DFT results

When MgZn₅S₃Se₃ (space group No. 156) is calculated with PBEsol+U, the calculated smallest direct gap is 1.730 eV.